Calculated properties

According to DFT-r2SCAN, Ir3Zr7 (P63mc) has a compression modulus of 123 GPa.
At the DFT-r2SCAN level, TcSc3 (P63/mmc) shows an average volume per atom of 20 Å^3/atom.